Computed values

Mg2ZnS2Se (space group Cmc2_1), (100) surface plane, 6.0 Å thick layer by r2SCAN+D4 → surface energy per unit area 0.74 J m-2
Mg3SSe2 (space group Immm), (100) surface plane, 9.5 Å thick layer by HSE → IP 5.41 eV
FrOsF6 (space group R-3), neutral Li interstitial, 24-atom cell by BEEF-vdW → net magnetic moment of the simulation cell (spin only) 7.999 Bohr magnetons, largest on-site spin moment 2.070 Bohr magnetons
SrLaSi3 (space group Cmcm), neutral point defect Vac_Si (site 2 of 3), supercell size: 30 atoms by r²SCAN → N(E) within ~0.4 eV of EF 0.443 states/eV per atom
V4N3 (space group I4/mmm) by PBEsol+DMFT → largest long-lived d-shell local moment in the paramagnetic state 0.323 Bohr magnetons, largest equal-time local magnetic moment of any d shell 1.800 Bohr magnetons, mass enhancement m*/m 1.403
BaSrIn2I6 (space group R3) by LDA → theoretical band gap Eg 2.38 eV
CsCuS (space group Cmcm), point defect P_S, 1 of 12 replaced by r²SCAN → substitution energy E_sub 2.25 eV
CoAs2O6 (space group P-31m) by PBEsol+SOC (remark: not the ground state) → magnetic moment 0.33 μB/atom
Sc3CoZn2 (space group P4/mmm), neutral point defect Sc_Co, supercell size: 24 atoms by PBEsol+DMFT → largest long-lived d-shell local moment in the paramagnetic state 0.299 Bohr magnetons, largest equal-time local magnetic moment of any d shell 1.496 Bohr magnetons
SrScCuTe3 (space group P2_1/m), (010) surface plane, 6.3 Å thick layer by HSEsol → IP 4.81 eV
PbFCl-type calcium hydride chloride (space group P4/nmm), neutral point defect Vac_Cl, supercell size: 48 atoms by GGA-PBEsol → theoretical width of the largest electronic gap close to EF 2.817 eV, theoretical HOMO-LUMO energy gap ΔEHL 0.779 eV
CoCu3 (space group P-6m2), (11-20) surface plane, 7.5 Å thick layer by AM05 → theoretical band gap Eg 0.00 eV
Cu8P (space group I4/mmm), (100) surface plane, 11.3 Å thick layer by HSE → N(E) within ~0.2 eV of EF 0.247 states/eV per atom
Y3RuIn3Ge2 (space group P-62m), (10-10) surface plane, 18.8 Å thick layer by LDA → N(E) within ~0.2 eV of EF 0.540 states/eV per atom
LaRhAl11 (space group P-1) by r²SCAN → N(E) within ~0.4 eV of EF 0.381 states/eV per atom
Pd2AuZn3 (space group P4/mmm) by GGA-PBEsol → N(E) within ~0.4 eV of EF 0.289 states/eV per atom, G_VRH 32.89 GPa, Hill Young's modulus EH 92.21 GPa, elastic stiffness constant C11 205.9 GPa, elastic stiffness constant C12 117.5 GPa, elastic stiffness constant C13 152.5 GPa
SrCa2Zn2, (100)-oriented film, ~9 Å thick, indexed on the ordered crystal's axes, outermost Ca replaced by Li by HSE → WF 2.69 eV
Fe5Ir (space group Cmmm), (010) surface plane, 8.6 Å thick layer by GGA-PBEsol → WF 3.98 eV
SnBiSbTe4 (space group P2/m), 2D sheet, 1-layer by HSE → theoretical band gap Eg 0.97 eV
Rb3TlTa2S2Br10 (space group Pmm2) by GGA-PBEsol → average volume per atom 30.7 Å^3/atom
CuTeSe (space group P2_13) by LDA (remark: doubtful: it includes the strain energy of another functional's geometry) → formation energy from the elements 0.00 eV per atom
Ag7Cu2 (space group R-3), (0001) surface plane, 13.6 Å thick layer by r2SCAN+rVV10 → theoretical band gap Eg 0.00 eV
CrTiHfN3 (space group P3m1), (11-20) surface, 6.1 Å film by HSE (remark: not the ground state) → theoretical band gap Eg 0.00 eV
Hf4TiSSe9 (space group Cm), 2D sheet, 1-layer by vdW-DF3-opt1 → formation energy from the elements -1.28 eV per atom